## TiW2Mn (space group F-43m, cubic), (1 1 0) face, 10.8 Å film
optB86b-vdW results
magnetic moment: 0.18 μB per atom

## BaCaRuAlO6 (space group F-43m)
HSE results
remark: not the ground state
magnetic moment: 0.30 μB per atom

## NpCu2Ge2 (space group I4/mmm, tetragonal), (1 0 0) face, 8.0 Å film
EV93 results
magnetic moment: 0.88 μB per atom

## Mn4FePtNi4, (110)-oriented film, about 9 Å thick (on the ordered crystal's own axes), with Pd for the outermost Mn
HSE results
magnetic moment: 1.98 μB per atom

## Rb2VCl3F (space group Immm), (100) surface, 6.3 Å film
AM05 results
remark: not the ground state
magnetic moment: 0.43 μB per atom

## V2Mo2S4TeSe3 (space group Pm, monoclinic)
rev-vdW-DF2 results
magnetic moment: 0.13 μB per atom

## Co2P2O7 (space group P21/c, monoclinic)
MS-PBEl results
remark: not the ground state
magnetic moment: 0.55 μB per atom

## MnFe2Ni4Ga (space group Amm2, orthorhombic)
HSE results
magnetic moment: 1.60 μB per atom

## Ba2NiF6, (0001)-oriented film, about 9 Å thick (on the ordered crystal's own axes), with Sr for the outermost Ba
rVV10 results
magnetic moment: 0.22 μB per atom

## Pt4Ni (space group C2/m, monoclinic)
SOGGA results
magnetic moment: 0.28 μB per atom

## HfIrCoAl (space group I-4m2, tetragonal)
GGA-PBEsol results
magnetic moment: 0.25 μB per atom

## TaVCdBr6 (space group Cm, monoclinic)
HSE06+D3(BJ) results
magnetic moment: 0.09 μB per atom

## Mn2NiO8 (space group P-3), sheet, 2 layers
HISS results
magnetic moment: 0.18 μB per atom

## GdBiO4 (space group P21/c, monoclinic)
GGA-PBEsol results
magnetic moment: 1.17 μB per atom

## Y3Mn4Sn4 (space group Immm, orthorhombic)
HSEsol results
magnetic moment: 1.50 μB per atom

## Fe5AlSi4 (space group P4/mmm, tetragonal), (1 0 1) face, 8.1 Å film
r²SCAN results
remark: doubtful: this method may have relaxed the cell to another structure than the given one
magnetic moment: 0.51 μB per atom

## CuTa2O6 (space group P-1, triclinic)
WC results
magnetic moment: 0.00 μB per atom

## Mn2AuC (space group R-3m, rhombohedral), (11-20) face, 8.6 Å film
BEEF-vdW results
magnetic moment: 1.26 μB per atom

## Fe3Ga, (10-10)-oriented film, about 13 Å thick
r²SCAN results
magnetic moment: 1.92 μB per atom

## Fe7Co (space group I4/mmm, tetragonal), (1 0 0) face, 4.0 Å film
r²SCAN results
magnetic moment: 2.69 μB per atom

## RhNi4Cu4 (space group I4/mmm), (001) surface, 3.5 Å film
GGA-PBEsol results
magnetic moment: 0.42 μB per atom

## VIrGa (space group P-62m, hexagonal), (10-10) face, 6.2 Å film
HISS results
magnetic moment: 0.71 μB per atom

## Gd2AgZn (space group P4/mmm, tetragonal), (1 1 0) face, 10.1 Å film
GGA-PBEsol results
magnetic moment: 3.65 μB per atom

## TiCo2Al2 (space group R3m, rhombohedral), (11-20) face, 5.5 Å film
r²SCAN results
remark: doubtful: the cells may differ in a second way, such as a distortion that only some of them made, so their differences needn't come from the stated change
magnetic moment: 0.26 μB per atom